DFT results

Q: What does r2SCAN give for hexagonal Hf-Pd-Al compound HfPdAl (space group P-62c, no. 190)?
A: The volume is 17.3 Å³ per atom.